Computed values

DFT (r2SCAN) gives VNbTi<sub>2</sub>Si<sub>4</sub> (space group Pmmm, #47) (pressure: 2.5 GPa) a lattice constant a of 3.499 Å, a lattice constant b of 4.324 Å, a lattice constant c of 7.491 Å, a density of 5.156 g/cm³ and a mean distance to the nearest neighbour of 2.553 Å. PW91 predicts that Mg<sub>2</sub>CdIn<sub>2</sub>SiO<sub>8</sub> (space group Cm, #8) has a computed band gap of 1.46 eV. SevenNet-l3i5 (machine-learned potential) gives NbWO<sub>5</sub> (space group I4mm, #107) (remark: without LO-TO splitting) a highest zone-center phonon of 800 cm-1. DFT (LDA) predicts that In<sub>4</sub>N<sub>3</sub>Sb (space group Pmm2, #25) (remark: doubtful) has a density of states within about 0.2 eV of the Fermi level of 0.163 states/eV per atom. DFT (PBE) gives Ni<sub>2</sub>AsSb (space group P-6m2, #187) (pressure: 8 GPa) a density of states within about 0.2 eV of the Fermi level of 0.458 states/eV per atom and a mean Fermi velocity of 6.214 10⁵ m/s. DFT (PBEsol) predicts that ScIrSi<sub>3</sub> (space group I4mm, #107) has a computed band gap of 0.00 eV. DFT (PBE) gives CaFe2O4 (space group P-1) (remark: not the ground state) a volume of 11.5 Å³/atom. rev-vdW-DF2 predicts that MgTl<sub>2</sub>C<sub>2</sub> (space group P-3m1, #164) has a density of states within about 0.2 eV of the Fermi level of 0.410 states/eV per atom. DFT (PBE) predicts that PbSnSbBi (space group R3m, #160) has a volume of 34.6 Å³/atom. DFT (PBE) predicts that a two-dimensional (2D) nanosheet of InTe (biaxial strain ε<sub>∥</sub> = +1%) (remark: without LO-TO splitting) has a highest zone-center phonon of 192 cm-1. vdW-DF-C09 gives Cd<sub>4</sub>HgSe<sub>5</sub> (space group Cm, #8) a volume of 28.0 Å³/atom. DFT (PBE) gives Cs<sub>2</sub>YAgF<sub>6</sub> (space group Fm-3m, #225) a static dielectric constant of 13.6. DFT (PBE) gives Pt3Au2CuSn6 (space group P-3m1) a density of 11.26 g/cm³, a mean distance to the nearest neighbour of 2.747 Å, a lattice constant a of 4.238 Å and a mean distance from the Pt site to its 8 nearest neighbours of 2.773 Å. HSE06@PBE predicts that a sheet of In6TeS2Se3 (+2.4% biaxial strain in its plane) (remark: doubtful) has an ionization potential of 6.22 eV. PET-MAD-S 1.6 (machine-learned potential) predicts that BaHfNCl (space group R3m) has a shear modulus (Hill average) of 43.28 GPa, a Young's modulus (Hill average) of 105.8 GPa, an elastic constant C11 of 150.5 GPa, an elastic constant C12 of 49.53 GPa, an elastic constant C13 of 17.24 GPa and an elastic constant C33 of 114.4 GPa. MACE-MPA-0 (machine-learned potential) predicts that hexagonal GdCu<sub>5</sub> (biaxial ε<sub>∥</sub> = +2%, (0001) plane) has a mean in-plane stress, positive in tension of 3.069 GPa.